| crystal | space group | functional | root-mean-square displacement of Ag along one axis at 298 K by r2SCAN [Å] |
|---|---|---|---|
| MgAg2SiSe4 | I-42m, #121 | r2SCAN+rVV10, harmonic | 0.208 |